formula; space group; case; functional; remark; result
aqueous oxidation of the Si-H bond of Si(SiH3)(NH2)(OH)-H (a cluster model of silicon with nitrogen) by H2O2; -; stepwise oxidation mechanism, 3 additional explicit waters, etchant concentration 1 mol/L; LC-ωPBE-D3(BJ)/SMD//B3LYP-D4; "this method missed its lab check; probably overstates the barrier, as another protonated group would leave first"; "ΔG‡ at 25 °C (maximum rise in G from the reactants or any prior minimum) 107.5 kJ mol⁻¹; common logarithm of the transition-state theory (TST) rate per bond per second in 1 molar etchant at 25 °C -6.0"
rearranged form of amorphous InGaZnO4 with OH, after adsorbing 0.9 HCl per nm²; -; reaction HCl(g) → HCl(surface, split or whole), 1.16 nm² cell; r2SCAN+rVV10; "not checked against measurements; a rebuilt layer, which a real surface needn't reach; one patch of a glass that a learned potential made"; cumulative average reaction energy up to this coverage, starting from zero -2.04 eV
otherwise H-covered 4H-SiC(000-1); -; reaction H(g) + Cl* → HCl(g) (abstraction by a radical) at a surface C atom, H on an adjacent C, 0.98 nm² surface cell; r2SCAN+rVV10; this method missed its lab check on barriers; "surface reaction barrier from the adsorbed reactant, E_act 0.02 eV; apparent activation energy (TS relative to the separated reactants) -0.02 eV; reverse activation barrier measured from the adsorbed final state 1.10 eV; max(Ej − Ei) over all states i and later states j of the reaction path, including the desorbed state 0.18 eV"
gaseous In(tBu)Cl2; -; -; PBE0-D3(BJ); -; "molecular dipole moment 4.48 D; energy of the highest occupied molecular orbital -7.62 eV; calculated HOMO-LUMO energy gap 5.89 eV; vibrational zero-point energy 322.2 kJ mol⁻¹; standard molar entropy at 298 K 443 J/(mol K); wavenumber of the strongest IR-active mode in the harmonic approximation 3010 cm⁻¹"
abstraction WCl6(g) + SiCl3(g) → WCl5(g) + SiCl4(g); -; -; ωB97X-D3(BJ); -; "first product's Hirshfeld charge on tungsten 0.51 e; Si-Cl distance (new bond, second product) 2.02 Å; Si-Cl Mayer BO (bond formed, product 2) 1.25; net charge on Si in the second product from Hirshfeld population analysis 0.34 e"
bare Ru(0001); -; "reaction Hf(NEtMe)4 → Hf(NEtMe)3* + NEtMe* (Hf(NEtMe)4 = tetrakis(ethylmethylamido)hafnium) at a full inhibitor layer of acetylacetone (enol) (bound by Hacac → C5H7O2* + ½ H2; 2.5 per nm²), less one molecule per cell,, 1.57 nm² cell, gas at 10 Pa"; transition-state theory on r2SCAN+rVV10; "not checked against measurements; from a constrained structure, not a true saddle; with estimated vibrations"; "base-10 logarithm of the Arrhenius A factor for reaction from the adsorbed precursor state in s⁻¹ at 250 °C 9.7; log10 of the surface reaction rate constant relative to the adsorbed state, k in s⁻¹, T = 250 °C -0.5"
Zr2Ir; No. 140; structure optimized with r2SCAN; r2SCAN with spin–orbit coupling; the lattice has imaginary phonons at 295 K in one or more functionals; average carrier speed at the Fermi level 2.93 ×10⁵ m/s
bare, unpassivated (0001) surface of the α polymorph of Al2O3; -; B atom (bonded to 3 F, and to O of the surface) of intact adsorbed BF3, θ = 0.73 nm⁻²; r2SCAN ΔSCF on r2SCAN+rVV10 geometries; "not checked against measurements; partly dissociated, with a bond stretched by over 18%"; "B 1s XPS peak shift in binding energy, referenced to B with 3 bonded F neighbours in BF3 vapour -3.23 eV; B 1s binding-energy shift excluding final-state relaxation, relative to B coordinated to 3 F in gaseous BF3 -1.07 eV; final-state term of ΔBE(B 1s) vs. gas-phase BF3 (reference B bonded to 3 F) -2.16 eV"
gaseous GaHCl2; -; name: dichlorohydridogallium; ωB97M-V without VV10//ωB97X-D3(BJ); -; electric dipole moment 1.80 D
La4Al5Br2; Cmmm; r2SCAN structure, axes c < a < b; r2SCAN + Boltzmann transport with a constant relaxation time; "this method missed its lab check on Hall coefficients for a constant mean free path; so anisotropic that a polycrystal's value can lie far from the mean"; "ordinary RH at 295 K (H ∥ a, low-field limit, negative if electron-like) -14.0 ×10⁻¹⁰ m³/C; normal Hall coefficient at 295 K (low field along b, negative for n-type conduction) -14.2 ×10⁻¹⁰ m³/C; low-field ordinary Hall coeff. (295 K, B ∥ c, n-type negative) -7.80 ×10⁻¹⁰ m³/C; orientationally averaged weak-field ordinary Hall coefficient at 295 K -12.0 ×10⁻¹⁰ m³/C"
beta-Si3N4; -; Si-site Rh, chemical potentials referenced to the elemental phases; rev-vdW-DF2 with HSE06 band edges; not checked against measurements; "formation energy for EF in the middle of the band gap 7.01 eV; q minimizing the formation energy E_f(q) at EF = Eg/2 above the VBM -1 e"
gas-phase dissociation ScI2(OH)⁺ (rearranged) → ScI2 + OH⁺; -; -; ωB97M-V//ωB97X-D3(BJ); "not checked against measurements; unsure, as CCSD(T) disagrees"; E_diss at 0 K 9.36 eV
tetragonal PdO; -; structure optimized with r2SCAN; LAK + Boltzmann transport with a constant relaxation time; "the same calculation in r2SCAN missed its lab check on Hall coefficients for a constant mean free path; it has a gap, or nearly one, in some functional, so may be no metal; the mean Hall coefficient's sign depends on the scattering that is assumed"; "ordinary RH at 295 K (H ∥ a, low-field limit, negative if electron-like) -23.7 ×10⁻¹⁰ m³/C; low-field ordinary Hall coeff. (295 K, B ∥ c, n-type negative) 47.2 ×10⁻¹⁰ m³/C; orientationally averaged weak-field ordinary Hall coefficient at 295 K -0.047 ×10⁻¹⁰ m³/C"
wurtzite AlN(0001) capacitor with short-circuited Pt(111) electrodes; -; tFE = 16 cation layers, Pt (FCC) strained to match the FE, single domain, abrupt metal/FE interfaces; r2SCAN+rVV10; not checked against measurements; "electrode ε2 (lower principal value, matched to film, tensile +) -3.5 %; maximum in-plane principal strain applied to the electrode to match the film (positive for tension) -3.5 %"
reaction Ta(N(CH3)2)3* → Ta(N(CH3)2)2* + N(CH3)2* on N-terminated ε-TaN(10-11); -; -; RPBE//rev-vdW-DF2; this method puts whole depositions too far uphill; reaction energy with each species adsorbed separately -0.69 eV
near-interface Ge dangling bond (back bonds: 2 Ge, 1 O) in HfO2 on Ge(001); -; 0.4 Å into the Ge from interface 2, the lower (001) face of Ge against HfO2, total charge 0, reaction: Ge• + H2 → Ge-H + H; r2SCAN; "one path at one site in one model; the released atom ends up bonded, not free; the start is hardly a minimum; more than one step, with one saddle converged; only H's modes are counted; not checked against measurements"; "ZPE correction to Ea,fwd with ordinary hydrogen (protium) -0.031 eV; ZPE correction to Ea,fwd with D in place of H -0.022 eV; ΔZPE‡_rev (H) -0.077 eV; zero-point energy correction to the reverse barrier for deuterium -0.055 eV; reaction ZPE change, products minus reactants, with ¹H 0.046 eV; ΔE_ZPE (reaction, D) 0.033 eV"
BP; No. 216; perfect dislocation of pure screw character, Burgers vector 1/2⟨110⟩, line along ⟨110⟩, core structure: shuffle set, in the middle of a six-membered ring, dipole array with cores 16 Å apart; dielectric-dependent r2SCAN hybrid on r2SCAN geometries; "the same calculation in r2SCAN missed its lab check; the lowest core is split in two, so its energy depends on the cell"; E_core − E_core(lowest structure in r2SCAN) 0.391 eV/Å
short-circuited Ru(0001)/Hf0.5Zr0.5O2(111)/Ru(0001) capacitor with a polar Pca2_1 film; -; single-domain ordered-alloy slab with 8 cation planes, hexagonal close-packed ruthenium strained to match it, abrupt contacts, P = 0 for cubic fluorite; PBEsol on r2SCAN+rVV10 geometries; the same calculation in HSE06 missed its lab check; "electron injection barrier at the electrode from which the polarization points away 1.56 eV; Φn (P pointing toward the interface) 1.75 eV; hole barrier Φh at the interface with negative bound polarization charge 2.46 eV; hole barrier height for polarization directed toward the interface 2.27 eV"
SiO2 on Si0.75Ge0.25(110) pseudomorphic to Si; -; "Si atom (bonded to 3 Si at 2.33 to 2.37 Å; 2.3 Å from the defect's centre; 2.6 Å into the Si0.75Ge0.25 from the interface) at a Si vacancy (charge -2; 4.5 Å into the Si0.75Ge0.25 from the interface) in a stack"; HSE06 ΔSCF; "atoms' shifts narrowly missed their lab check; one small model of the interface; the frozen core made Si's shifts 12% too large in test molecules"; defect-induced shift in the Si 2p binding energy of the same atom -1.68 eV
gas-phase reaction ScEt3 + NH3 → ScEt2(NH2) + C2H6; -; -; ωB97M(2)//PBE0-D3(BJ); "not checked against measurements; the reactants first form a complex; the barrier from the reactants' complex may be much higher"; ΔH‡ (298 K), one step, relative to separated reactants -44.1 kJ mol⁻¹
NiAl; No. 221; self-supporting film (orientation (100), thickness 0.72 nm), 5 atomic planes, Al termination on each side, ordered N adsorption on the top surface at 6.1 atoms nm⁻², [010] transport at 300 K; RPBE on rescaled r2SCAN geometries; not checked against measurements; "ballistic conductance per unit width G/W 8.02 G₀/nm; area-specific ballistic conductance G_bal/A 0.852 ×10¹⁵ S/m²; area-normalized ballistic conductance relative to bulk 0.883; conductivity ratio σ/σ_bulk assuming equal, constant relaxation times 0.683"
breaking of the Ge–Cl bond in Ge(OH)3-Cl by aqueous OH⁻; -; 3 additional explicit water molecules, 1 M etchant, associative mechanism; ωB97M-V/SMD//B3LYP-D4; this method missed its lab check; "complexation free energy at 25 °C (reactant complex minus separated reactants) -23.2 kJ mol⁻¹; Gibbs energy change from the separated reactants to the first intermediate (adduct) at 25 °C 3.6 kJ mol⁻¹; ΔG(IM2) relative to isolated reactants (adduct, T = 25 °C) 11.4 kJ mol⁻¹; product-complex free energy at 25 °C, referenced to the free reactants -80.4 kJ mol⁻¹"
H atom transfer from adsorbed CH3NHC to the Si-terminated CoSi2(111) surface, leaving CH2NHC*; -; -; harmonic transition-state theory on RPBE//rev-vdW-DF2; -; "log10(kf/s⁻¹) at 200 °C -5.3; log10(kf/s⁻¹) at 300 °C -2.3; log10(kf/s⁻¹) at 400 °C -0.2; log10 of the reverse rate constant in s⁻¹ at 300 °C, per site at unit coverages 0.4"
trisilylamine adsorbed on bare monoclinic ZrO2(-111); -; coverage 0.75 per nm², intact; rev-vdW-DF2//r2SCAN+rVV10; "not checked against measurements; at best metastable, as a reacted form is lower in r2SCAN+rVV10"; Ead (negative values indicate attraction to the surface) -1.26 eV
gaseous Ge2H6; -; name: digermane; ωB97M-V//ωB97X-D3(BJ); -; vertical ionisation energy (VIE) 10.28 eV
aqueous Si-C bond breaking with water as the reactant (Si(OH)3-CH2SiH3 cluster for SiC or SiCO); -; 1 further explicit water, in pure water, direct path with no adduct; DLPNO-CCSD(T)/CBS//B3LYP-D4 plus ωB97M-V/SMD solvation; this method missed its lab check; "ΔG‡ at 25 °C (maximum rise in G from the reactants or any prior minimum) 204.4 kJ mol⁻¹; log10 of the per-bond transition state theory rate in s⁻¹ at 25 °C in pure H2O -23.0"
Si(001)-(2×1)-H surface with the in-plane lattice strained −3.0% from its unstrained value; -; "reaction GeH4(g) + H* → GeH3* + H2(g) (exchange with a surface group; the two bonds swap partners) at a surface Si atom, surface supercell of 2.22 nm²"; rev-vdW-DF2//r2SCAN+rVV10; not checked against measurements; "adsorption energy of the reactant before it reacts (negative values mean binding) -0.16 eV; reaction energy ΔE, separated reactants → separated products -0.33 eV; product-complex energy relative to the separated reactants (products adsorbed, not yet desorbed) -0.38 eV; desorption energy E_des (gaseous product) 0.05 eV"
N_O defect in a-In-Ga-O (In/Ga = 3/1); -; O site with Ga–O = 1.97 Å and In–O = 2.12, 2.19, 2.32 Å before defect formation; DD-PBE0; "a learned potential made the glass; not checked against measurements, and a related check on crystals missed; one site in one model"; reaction energy Er for occupying the vacant O site from ½N2 (charge state going from +2 to -1, electron chemical potential at the CBM, negative if downhill) 1.42 eV
BH2(PH3)⁺ + H + 2e⁻ channel in electron ionization of gaseous BH3(PH3); -; -; PBE0-D3(BJ)//ωB97X-D3(BJ); not checked against measurements; thermodynamic threshold energy at 0 K 10.59 eV
methylated silica glass (SiCOH) with equal numbers of methyl groups and Si atoms (simulation cell Si22C22O33H66); -; reaction Si-O + HCl → Si-Cl + H-O of one molecule with one Si-O bond, minimum over the sampled bonds of this type; rev-vdW-DF2 on r2SCAN+rVV10 geometries; "the same calculation in r2SCAN+rVV10 missed its lab check on reaction energies; the glass is a bond-switching model"; reaction energy ΔE referenced to the isolated molecule and the bare glass, negative if favorable -0.32 eV
SiHCl3 on amorphous SiO2 with 4.1 Si-CH3 groups/nm²; -; molecular adsorption, coverage 0.69 nm⁻²; ωB97M-V//r2SCAN+rVV10; "not checked against measurements; one small patch, and a learned potential made the glass"; Ead (negative values indicate attraction to the surface) -0.53 eV
threefold-coordinated N with a dangling bond (bonded to three Ga) near Si3N4/GaN interfaces on polar GaN faces; -; 0.9 Å into the GaN from interface 2, the N face, (000-1), of GaN against Si3N4, total charge 0, reaction: N• + H2 → N-H + H; r2SCAN+rVV10; "one path at one site in one model; the released atom ends up bonded, not free; an end point may not be fully relaxed; not checked against measurements"; "EIS relative to neutral DB + H2(g) -0.02 eV; ΔETS vs. DB⁰ + H2(g) 0.24 eV; energy change from the isolated neutral dangling bond and gaseous H2 to the final state -0.62 eV; reaction energy at infinite separation of reactants and products -0.21 eV"